Computed values

compound, symmetry, functional, result
hafnium zirconium nitride (HfZr2N), No. 65, DFT-PBEsol, E_f -1.04 eV per atom
beryllium copper sulfide (BeCu3S4), No. 215, AM05, E_f -0.33 eV per atom
lanthanum gold oxide (LaAu7O12), No. 204, DFT-PBEsol, density of electronic states g(E) within roughly 0.4 eV on either side of the Fermi level 0.303 states/eV per atom
BGa2In3P6, No. 156, SG4, V/N 21.1 Å³ per atom